Task: estimate the DFT (r2SCAN) result for Li3MnTi2Se6 (P-1).
Answer: quadrupole coupling size (Ti) 14.7 MHz and highest NQR line (Ti) 2.87 MHz

Task: estimate the DFT (r2SCAN) result for Mg₂ZnSn (P4/mmm, no. 123).
Answer: quadrupole coupling size (Zn) 2.93 MHz, highest NQR line (Zn) 0.879 MHz, field gradient Vzz (Sn) -10.6 ×10²¹ V/m² and field gradient's asymmetry (Sn) 0.00